Calculated properties

| Compound | Symmetry | System | Theory | Formation energy per atom [eV/atom] | lab value |
|---|---|---|---|---|---|
| Zr6CuAl | Fm-3m, no. 225 | - | DFT-PBEsol | -0.16 | - |
| Ti2CH2 | P-3m1 | - | DFT-r2SCAN | -0.84 | - |
| CoNi2H2 | Immm, no. 71 | - | DFT-r2SCAN | 0.06 | - |
| La2GaGe2 | Cmcm | - | DFT (LDA) | -0.79 | - |
| LiRhSe2 | P-3m1 | - | DFT-PBEsol | -0.76 | - |
| Fe6Si2P | P-62m, no. 189 | - | DFT-r2SCAN | -0.27 | - |
| Hf5Sn2S12 | P-3m1, no. 164 | no spin | DFT-PBE | -1.31 | - |
| Cu2S | P4212 | no spin | r2SCAN+rVV10 | -0.17 | Cu2S (phase not stated): formation enthalpy -79.5 kJ/mol |
| MoBr2F | Immm, no. 71 | - | r2SCAN+rVV10 | -1.34 | - |
| La6Co13Bi | I4/mcm, no. 140 | - | DFT-r2SCAN | -0.15 | - |
| Sr(IO3)2 | P-3c1, no. 165 | - | r2SCAN+rVV10 | -1.12 | Sr(IO3)2 (P-1): formation enthalpy -1019.2 kJ/mol (298 K) |
| KNpO4 | I4mm, no. 107 | - | DFT-r2SCAN | -2.56 | - |
| Li2Cu3S3 | P-6m2, no. 187 | - | DFT-r2SCAN | -0.57 | - |
| V2F9 | P1, no. 1 | - | r2SCAN+U | -2.85 | - |
| CuScTe2 | P3m1, no. 156 | - | DFT-r2SCAN | -0.90 | - |
| Cs2CaMgF6 | P63/mmc, no. 194 | - | r2SCAN0 | -3.70 | - |
| La5HgN2 | Cmmm, no. 65 | - | DFT-r2SCAN | -0.93 | - |
| chalcopyrite ZnGeP2 | I-42d | - | DFT-r2SCAN | -0.29 | formation enthalpy -96.7 kJ/mol |
| YPtAs-type BaPtAs | P63/mmc, no. 194 | - | r2SCAN+rVV10 | -1.12 | - |
| ZrAuAl | P63/mmc, no. 194 | - | DFT-r2SCAN | -0.66 | - |
| LiBe5H11 | P21/c, no. 14 | - | DFT-r2SCAN | -0.13 | - |
| CaSnBr4 | Pmc21, no. 26 | - | r2SCAN+rVV10 | -1.53 | - |
| hexagonal LiO | P63/mmc | - | DFT-PBE | -1.41 | formation enthalpy -634.3 kJ/mol for Li2O2, or -1.644 eV/atom (298.15 K) |
| ZrVCo | Pnma, no. 62 | - | DFT-PBEsol | -0.21 | - |